DFT results

A (010) film of InGaAlAs3 (about 10 Å thick ({100} on the underlying tetragonal axes), with Sb for the outermost As) was studied in DFT-PBE, where its electron affinity χ equals 4.07 eV.

The (100) surface of HfO2 (space group P42/nmc) (19.5 Å film) was studied in DFT-r2SCAN, where its electron affinity χ equals 1.59 eV. In experiments on HfO2 (phase not stated), the electron affinity is 2.7 eV.

Within DFT-HSE06, a (001)-oriented tetragonal germanium surface (space group P43212) (5.4 Å film, hydrogen-capped) is found to have an electron affinity χ of 3.13 eV.

Within DFT-PBE, the (001) surface of Al4GeO8 (space group C2/m) (15.1 Å film) is found to have an electron affinity χ of 4.62 eV.

a (110)-oriented chalcopyrite copper gallium diselenide surface (space group I-42d) (4.0 Å film) was studied in DFT (LDA), where its electron affinity χ equals 3.78 eV. Experimentally, CuGaSe2 (I-42d) has an electron affinity of 4 eV.

Within DFT-PBEsol, a (010) slab of In1 N3 Sc1 Y1 (about 7 Å thick (on the ordered crystal's own axes)) is found to have an electron affinity χ of 2.83 eV.

Within DFT-PBE, a (11-20)-oriented rhombohedral As4 Ga5 Sb1 surface (space group R3m) (8.3 Å film) is found to have an electron affinity χ of 3.91 eV.

a (10-10)-oriented zinc oxide surface (11.4 Å film) was studied in PBE+D4, where its electron affinity χ equals 4.96 eV. Measurements on it find an electron affinity of 4.6 eV (single crystal, (10-10) face, sputtered and annealed, extrapolated to time zero after annealing, ARUPS).

Within DFT-PBEsol, an atomically thin sheet of Cl6 Lu1 Y1 is found to have an electron affinity χ of 3.20 eV.

Within r2SCAN+rVV10, an atomically thin sheet of CdI2-type hafnium disulfide (4 layers) is found to have an electron affinity χ of 5.18 eV.

Within LDA+U, an atomically thin sheet of rhombohedral Bi2 Se4 Zn1 (space group R-3m) (1 layer) is found to have an electron affinity χ of 5.01 eV.

The (11-20) surface of Pb3SSeTe (space group P3m1) (10.9 Å film) was studied in DFT-r2SCAN, where its electron affinity χ equals 3.87 eV.

Within WC, the (11-20) surface of Ga2AlN3 (space group P3m1) (6.4 Å film) is found to have an electron affinity χ of 3.90 eV.

A (001) slab of germanium dioxide (about 9 Å thick) was studied in DFT-PBE, where its electron affinity χ equals 6.14 eV.

A (010)-oriented surface of sinoite (disilicon dinitride oxide) (8.3 Å film) was studied in DFT-PBE, where its electron affinity χ equals 3.55 eV.

a (11-20)-oriented rhombohedral Al1 Ga4 Sb5 surface (space group R3m) (8.8 Å film) was studied in DFT-PBE, where its electron affinity χ equals 3.99 eV.